Calculations on ZrTa5Au2 [P-4m2] with PET-MAD-S 1.6 (machine-learned potential) yield an atomic volume of 18 Å3/atom.
Calculations on Na2BrCl [P4/mmm] with SevenNet-l3i5 (machine-learned potential) yield a bulk modulus K of 21 GPa.
With GGA-PBE, we obtain for SnSi3Ge4 [P-43m] a theoretical largest eigenvalue gap in the neighborhood of the Fermi level of 0.392 eV and a theoretical E_gap (HOMO-LUMO) of 0.392 eV.
Calculations on CoNi4Cu [Cm] with EAM (force field) yield a polycrystalline shear wave velocity of 2.836 km/s and a Debye characteristic temperature from elastic data of 422.0 K.
Calculations on the (0 1 0) surface plane of HfTiSi2 [P21/m] (7.4 Å thick layer) with GGA-PBEsol yield a work function Φ of 3.8 eV.
Calculations on the (11-20) surface of TiVC2 [R-3m] (7.5 Å film) with MACE-MPA-0 (machine-learned potential) yield a specific surface energy of 2.9 J/m².
Calculations on the (311) surface of Cu [Fm-3m] (7.5 Å film) with PET-MAD-S 1.6 (machine-learned potential) yield a specific surface energy of 1.9 J/m². Measurements on Cu (Fm-3m) find a mean surface energy of 1.67 J/m² (solid-vapour, used for boundary data at 1065 C).
Calculations on a (10-10) film of Ti (about 13 Å thick, with Ta for the outermost Ti) with LDA yield a D(E) averaged from about 0.2 eV below to about 0.2 eV above E_F of 1.373 states/eV per atom.
Calculations on the (010) surface of MgZnO2 [Pmmn] (8.5 Å film) with MACE-MPA-0 (machine-learned potential) yield a specific surface energy of 0.7 J/m².
With GGA-PBEsol, we obtain for C substituting for N (next to 1 Si) in ZrGe3Si2N8 [R-3m] (1 in 16) a substitutional energy of 3.4 eV.
Calculations on a neutral S-on-Mg antisite (site 3 of 3) in Mg6ZnS7 [R-3m] (42-atom cell, μ_i = μ_i(pure element)) with r2SCAN+D3(BJ) (remark: doubtful: it includes the strain energy of another functional's geometry) yield a formation energy E_f of 6.2 eV.
With r2SCAN+D3(BJ)-ATM, we obtain for the (1 0 0) surface plane of NbSiAs [P4/nmm] (10.4 Å thick layer) a D(E) averaged from about 0.2 eV below to about 0.2 eV above E_F of 0.372 states/eV per atom.